Simulation summary

* Mg2Hg2Al (P3): PBEsol ΔE_f -0.19 eV per atom
* LiSrLaH6 (F-43m): r2SCAN ΔE_f -0.55 eV per atom
* AuSb8 (P-3m1): r2SCAN ΔE_f 0.03 eV per atom
* L12 La3In (Pm-3m): r2SCAN+rVV10 ΔE_f -0.39 eV per atom
* ordered BaSnSe1.5S0.5 (Pm): r2SCAN+rVV10 ΔE_f -1.46 eV per atom
* ScRh2Pb (Fm-3m): PBEsol ΔE_f -0.59 eV per atom
* CoNiCuAl3 (P2/m): PBE ΔE_f -0.36 eV per atom
* KIO3 (R3c): r2SCAN+rVV10 ΔE_f -1.05 eV per atom; vs measured: KIO3 (P1): formation enthalpy = -508 kJ/mol (298 K)